compound	method	minimum adsorbate–surface C–Ir distance [Å]	minimum adsorbate–surface H–Ir distance [Å]	C–H bond distance in the adsorbate [Å]	longest intra-adsorbate C-C bond length [Å]
cyclo[CH2CH2CH2CH2CHCH] adsorbed on Ir(211)	rev-vdW-DF2	2.13	1.91	1.17	1.53